Computed values

At the r2SCAN level, the zirconia/largely disordered Tl3Ag interface (remark: a learned potential made the glass) shows a work function of the parted electrode of 3.565 eV and a unrelaxed work of separation of 0.260 J/m². At the r2SCAN level, the hafnium oxide/crystalline platinum interface, with 7 interfacial O atoms per nm² (remark: a learned potential made the glass) shows a work function of the parted electrode of 6.605 eV and a unrelaxed work of separation of 1.774 J/m². According to r2SCAN, the hafnium oxide/crystalline WZrC2 interface (remark: a learned potential made the glass) has a work function of the parted electrode of 3.334 eV and a unrelaxed work of separation of 1.808 J/m². At the r2SCAN level, the zirconia/crystalline Nb3ZrN4 interface, with 4.5 interfacial O atoms per nm² (remark: a learned potential made the glass) shows a work function of the parted electrode of 5.845 eV. According to r2SCAN, the alumina/crystalline W3TaC4 interface, with 7 interfacial O atoms per nm² (remark: a learned potential made the glass) has a work function of the parted electrode of 5.425 eV. According to r2SCAN, the alumina/crystalline W3Zn interface, with 2 interfacial O atoms per nm² (remark: a learned potential made the glass) has a work function of the parted electrode of 4.848 eV and a unrelaxed work of separation of 2.458 J/m². At the r2SCAN level, the hafnium oxide/La3Hf interface (remark: a learned potential made the glass) shows a work function of the parted electrode of 2.815 eV. According to r2SCAN, the alumina/W3Ir interface (remark: a learned potential made the glass) has a work function of the parted electrode of 4.507 eV and a unrelaxed work of separation of 2.546 J/m². According to r2SCAN, the alumina/Pt3Hf interface (remark: a learned potential made the glass) has a work function of the parted electrode of 4.561 eV and a unrelaxed work of separation of 1.699 J/m². At the r2SCAN level, the zirconia/crystalline Pt3Mo interface, with 4.5 interfacial O atoms per nm² (remark: a learned potential made the glass) shows a work function of the parted electrode of 6.135 eV and a unrelaxed work of separation of 3.025 J/m². At the r2SCAN level, the hafnium oxide/largely disordered Hf3Os interface, with 2 interfacial O atoms per nm² (remark: a learned potential made the glass) shows a work function of the parted electrode of 3.687 eV and a unrelaxed work of separation of 3.905 J/m². At the r2SCAN level, the alumina/largely disordered NiTa interface (remark: a learned potential made the glass) shows a work function of the parted electrode of 4.084 eV and a unrelaxed work of separation of 3.141 J/m².